rhombohedral InGaAs₂ (space group R3, rhombohedral) | MS1 | calculated E_LUMO − E_HOMO 0.000 eV
trigonal InAl₅N₆ (space group P3m1, trigonal) | HSE06+D3(BJ) | calculated widest DOS gap near the Fermi level E_F 2.629 eV | calculated E_LUMO − E_HOMO 2.629 eV
Hf3Zr3GaBi2 (space group P-62m) | PET-MAD-S 1.6 (machine-learned potential) | heat of formation -0.46 eV/atom
tetragonal Al₂BP₂As (space group I4̄m2, tetragonal), (100) surface, 7.3-Å-thick slab | DFT-r2SCAN | surface energy γ 0.85 J/m2
hexagonal BaPt₂Au₃ (space group P6/mmm, hexagonal) | DFT-PBEsol | density of states N(E) averaged over approximately E_F ± 0.4 eV 0.447 states/eV per atom
BaTiO3 (space group Amm2), Te substituting for Ti, 1 in 6 | DFT-PBEsol | substitution energy E_sub 7.23 eV
triclinic InMnF₃ (space group P1̄, triclinic), Bi at the Mn position, 1 of 6 replaced | DFT (LDA) (remark: not the ground state) | net spin magnetic moment per cell 24.09 μB | maximum site-projected spin moment 4.843 μB
monoclinic TiWNi₂Si₂ (space group P2₁/m, monoclinic), (010) surface, 3.6-Å-thick slab | HISS | density of states N(E) averaged over approximately E_F ± 0.2 eV 0.355 states/eV per atom
orthorhombic Sr₂ZnO₃ (space group Pnma, orthorhombic), P at the O position (site 1 of 3), 1 of 24 replaced | DFT-HSE06 | calculated widest DOS gap near the Fermi level E_F 1.854 eV | calculated E_LUMO − E_HOMO 1.274 eV | net spin magnetic moment per cell 1 μB | maximum site-projected spin moment 0.398 μB
rhombohedral Ba₂La₂NiTe₂O₁₂ (space group R3̄, rhombohedral), neutral O-site vacancy (next to 1 Te), 38-atom supercell | r2SCAN+rVV10 | net spin magnetic moment per cell 4 μB | maximum site-projected spin moment 1.691 μB
tetragonal barium chromate(VI) (space group I4₁/amd, tetragonal), (110) surface, 5.6-Å-thick slab | AM05 | VBM depth below vacuum 6.39 eV
zinc telluride, Be at the Zn position, 1 of 16 replaced | DFT-r2SCAN | substitution energy E_sub 0.30 eV
tetragonal YPt₂Zn (space group P4/mmm, tetragonal), neutral Y-site vacancy, 32-atom supercell | optB88-vdW | density of states N(E) averaged over approximately E_F ± 0.4 eV 0.308 states/eV per atom
rhombohedral nickel(IV) oxide (space group R3̄m, rhombohedral), 2D slab, 1-layer | LAK | directional harmonic mean hole mass ⟨1/m_h*⟩⁻¹ 3.417 m_0
In2Al2BAs5 (space group R3m), Ge substituting for In (site 2 of 2), 1 in 8 | DFT-PBEsol (remark: doubtful) | substitution energy E_sub 0.58 eV
hexagonal ZrPdSi (space group P6̄2m, hexagonal), (101̄0) surface, 11.4-Å-thick slab | r2SCAN+SOC | density of states N(E) averaged over approximately E_F ± 0.2 eV 0.568 states/eV per atom
hexagonal Sr₃Ca₂Al₅Sn (space group P6̄m2, hexagonal), Cd at the Ca position, Cd doping level: 25% | revTPSS | density of states N(E) averaged over approximately E_F ± 0.4 eV 0.457 states/eV per atom
KAuTe2 (space group P4/mbm) | DFT-PBEsol | shear modulus (VRH average) 9.23 GPa | E_Hill 23.94 GPa | C11 22.23 GPa | C12 12.22 GPa | C13 13.25 GPa
cubic Fr₂PdH₆ (space group Fm3̄m, cubic) | DFT-r2SCAN | CBM effective mass 1.05 m_0
orthorhombic Sc₂Si₃ (space group Fdd2, orthorhombic), (100) surface, 6.7-Å-thick slab | DFT-HSE06 (remark: doubtful: it includes the strain energy of another functional's geometry) | surface energy γ 1.14 J/m2
tetragonal Ca₂Ni₄PAs₃ (space group P4̄m2, tetragonal), Se at the P position, 1 of 4 replaced | DFT (LDA) | density of states N(E) averaged over approximately E_F ± 0.4 eV 0.581 states/eV per atom
monoclinic Na₂TlAs (space group P2₁/m, monoclinic), (010) surface, 9.1-Å-thick slab | DFT (LDA) | VBM depth below vacuum 3.20 eV
orthorhombic YPd₂Si (space group Pnma, orthorhombic), (100) surface, 10.9-Å-thick slab | DFT-PBEsol | surface energy γ 1.85 J/m2
Ti3AuAl2 (space group Cmmm), (100) surface, 7.8 Å film | EAM (force field) | surface energy γ 1.11 J/m2
tetragonal Sc₄ZrAg (space group P4/mmm, tetragonal) | PET-OMat-S (machine-learned potential) | bulk modulus B_0 63 GPa
CoOsF6 (space group R-3), (11-20) surface, 10.4 Å film | DFT-r2SCAN | net magnetic moment μ 0.75 Bohr magnetons per atom
monoclinic Sc₃AsTe₃ (space group P2₁/m, monoclinic), (010) surface, 3.9-Å-thick slab | SevenNet-0 (machine-learned potential) | surface energy γ 0.53 J/m2
tetragonal RuRh₂Pt (space group I4/mmm, tetragonal), (100) surface, 9.5-Å-thick slab | optB86b-vdW | density of states N(E) averaged over approximately E_F ± 0.2 eV 1.382 states/eV per atom
cubic TiNbWAl (space group F4̄3m, cubic) | PET-OMat-S (machine-learned potential) (remark: without LO-TO splitting) | highest phonon wavenumber at q = 0 (without LO–TO splitting) 313 cm⁻¹
hexagonal Zr₄InSiC₂ (space group P6̄m2, hexagonal) | PET-OMat-S (machine-learned potential) | bulk modulus B_0 123 GPa
monoclinic InAlN₂ (space group Cm, monoclinic), Zn at the Al position (site 2 of 3), 1 of 8 replaced | DFT-r2SCAN | substitution energy E_sub 4.30 eV
tetragonal Mg₃La₄Ag (space group P4/mmm, tetragonal), neutral antisite La on the Mg sublattice (14-fold site), 32-atom supercell | optPBE-vdW | density of states N(E) averaged over approximately E_F ± 0.4 eV 1.124 states/eV per atom